First-principles data

Q: What does LAK on r2SCAN geometries give for an O atom (bonded to 2 In and 1 Ga; 2.86 Å from the defect) at an O vacancy (charge 0; the missing O was bonded to 2 Ga and 1 Zn; nearest metals Ga at 1.1 Å, Zn at 2.1 Å, Ga at 2.8 Å, Ga at 3.0 Å and Ga at 3.2 Å) in amorphous form of InGaZnO4 (remark: such values missed their lab check; a learned potential made the glass)?
A: The ¹⁷O QCC (C_Q) is 4.88 MHz.